Computed values

compound & symmetry & case & theory & remark & result \\
\hline
Sr2AlNbO6 (strontium aluminum niobate) & P4/mmm & +1.5% uniaxial deformation along [100], cell otherwise fixed & r2SCAN meta-GGA & doubtful & direction-averaged hole mass mh (harmonic mean) 1.277 m₀ \\
BaPbSn2O6 & Amm2 & (001)-plane biaxial strain: +1% & r2SCAN meta-GGA & without LO-TO splitting & maximum zone-center phonon frequency (no LO-TO splitting) 669 cm⁻¹ \\